Computed values

crystal & case & functional & remark & molecular ΔE_ads (negative for binding) [eV] \\
\hline
clean W(110) surface & Mo(CO)6 adsorbed on a full inhibitor layer of trimethylamine (bound by NMe3 → C3H8N* + ½ H2; 3.4 per nm²), less one molecule per cell,, simulation cell cross-section 1.48 nm² & r²SCAN+rVV10 & not checked against measurements & -0.65 \\